Crystal, Symmetry, Functional, Mass density [g/cc], Energy above the lowest-energy combination of other phases [meV/atom], Cohesive energy (E_coh) [eV per atom], Electronic DOS g(E_F) [per eV per atom]
MnRhBe2, Fm-3m, DFT-r2SCAN, 6.92, 4, 4.56, 0.25